Computed values

When hexagonal Sc-Co-Sn compound ScCo2Sn (space group P6_3/mmc) is calculated with r2SCAN+SOC, the anisotropy constant K is 0.13 MJ/m³ and the anisotropy energy E_ani is 0.026 meV per magnetic atom.